GeP, two-dimensional (2D) nanosheet, biaxially strained in plane by +0.5% / DFT-LDA / conduction-band effective mass: 0.25 m_e
cubic KNbO3 / DFT (PBE) (remark: doubtful) / conduction-band effective mass: 0.39 m_e
CdZnSiTe4 (Ama2) / GLLB-SC (remark: doubtful) / conduction-band effective mass: 0.69 m_e
Ag2PbO2 (C2/c), -4.5% biaxial strain in the (001) plane, other dimensions held / DFT (r2SCAN) / conduction-band effective mass: 0.41 m_e
HfSiO4 (Ima2), uniaxial strain ε = +0.5% along [100] / AM05 / conduction-band effective mass: 2.13 m_e
B12PbSn (P4/mmm), at 12 GPa / DFT-LDA (remark: doubtful) / conduction-band effective mass: 0.26 m_e
GaBN2 (P-62m) / DFT-LDA / conduction-band effective mass: 0.35 m_e
K6ZnSe4 (P63mc), at 1 GPa / DFT (PBE) / conduction-band effective mass: 0.29 m_e
Sr2ZrSnO6 (I4/m), biaxially strained by +1% in the (110) plane / DFT (PBEsol) (remark: doubtful) / conduction-band effective mass: 0.50 m_e
K6ZnS4 (P6_3mc) / DFT (r2SCAN) / conduction-band effective mass: 0.40 m_e
Ge4SeS7, two-dimensional (2D) nanosheet / DFT (PBEsol) / conduction-band effective mass: 0.27 m_e
monoclinic WO3 (P2_1/c), uniaxial strain ε = +2% along [100] / DFT (PBE) (remark: doubtful) / conduction-band effective mass: 0.36 m_e; vs lab value: unstrained WO3 (P21/c): electron mass 0.9 m_e (298 K, approximate value)